Within r²SCAN+rVV10, the reaction HfCp(NMe2)3 → C11H22HfN3* + H* (by C-H scission; HfCp(NMe2)3 = (cyclopentadienyl)tris(dimethylamido)hafnium) at a full inhibitor layer of 2,2,6,6-tetramethyl-3,5-heptanedione (enol) (bound by Hthd → C11H19O2* + ½ H2; 1.9 per nm²), less one molecule per cell, on clean Ru(0001) (1.57 nm² periodic slab model) (remark: the inhibitors move aside, over an unknown barrier) is found to have a reacting C···H separation at the transition state of 1.50 angstrom, a reacting H···Ru separation at the transition state of 1.67 angstrom and a reacting C···Ru separation at the transition state of 2.06 angstrom.

The reaction Hf(OtBu)4 → C16H35HfO4* + H* (by C-H scission; Hf(OtBu)4 = tetrakis(tert-butoxo)hafnium) at a full inhibitor layer of ethanol (bound by EtOH → C2H5O* + ½ H2; 6.7 per nm²), less one molecule per cell, on clean W(110) (1.48 nm² periodic slab model) was studied in r²SCAN+rVV10 (remark: an unconfirmed saddle; the inhibitors move aside, over an unknown barrier; the reference layer relaxed to a lower form), where its reacting C···H separation at the transition state equals 1.57 angstrom, its reacting H···W separation at the transition state equals 1.83 angstrom and its reacting C···W separation at the transition state equals 2.44 angstrom.